Calculated properties

In10Sn4Bi (I4/m, no. 87) by r2SCAN (remark: doubtful) → DOS within ~0.4 eV of EF 0.439 states/eV per atom
ZrSnSe4, sheet by r2SCAN → workfunction 6.2 eV
Ti5Cu (Cmmm, no. 65), (100) slab, 6.0 Å thick film by optB88-vdW → workfunction 4.0 eV
hexagonal YSi2, Sn_Si, 1 of 16 replaced by PET-MAD-S 1.6 (machine-learned potential) → substitution energy E_sub 0.9 eV
Sc3Ga4Ge2 (P-62m), (10-10) surface, 17.8 Å film by r2SCAN → surface energy 1.0 J m⁻²
Sc4SbTe3 (I4/mmm, no. 139), (100) slab, 11.6 Å thick film by HISS → calculated E_gap 0.0 eV
Ge2SeTe (Pmc21, no. 26), nanosheet, 2-layer slab by r²SCAN+rVV10 (remark: doubtful: the cells may differ in a second way, such as a distortion that only some of them made, so their differences needn't come from the stated change) → cleaving energy 0.5 J m⁻²
Nb3Ge2 (P4/mbm, no. 127), neutral Ge_Nb (6-fold site), 30-atom simulation cell by HSE06 → DOS within ~0.4 eV of EF 0.392 states/eV per atom
Ni4Co3In3 (P2/m) by r2SCAN → heat of formation 0.2 eV per atom
CuIn2Se3Cl (P1), neutral In vacancy (site 2 of 2), 35-atom cell by r2SCAN → mean radial displacement of the defect's first coordination shell (positive outward) -0.403 Å, greatest distance moved by any host atom 1.200 Å
Pt2NiAg (P4/mmm, no. 123), (110) slab, 7.7 Å thick film by optPBE-vdW → magnetization M 0.3 Bohr magnetons per atom
La10N2O4Se7S (Cm, no. 8) by PBEsol → directional harmonic mean hole mass ⟨1/mh*⟩⁻¹ 2.049 mₑ, mixing energy relative to La5NO2S4 and La5NO2Se4 in the C2/m structure -5.149 meV per atom
PtPd5Ag4 (P4/mmm), Au substituting for Pd (site 1 of 3), 1 in 20 by PBEsol → substitution energy E_sub -0.2 eV
hR6-CaSi2, (11-20) slab, 5.8 Å thick film by PBEsol → workfunction 3.7 eV
KCrS2 (R3m, no. 160), Pb_Cr, 1 of 7 replaced by r2SCAN → total spin moment ms of the cell 17 μB, largest atomic spin magnetic moment 2.942 μB
Nb2Tl5S4Cl9 (Immm, no. 71), Sn_Tl (6-fold site), 1 of 10 replaced by SevenNet-l3i5 (machine-learned potential) → substitution energy E_sub 0.3 eV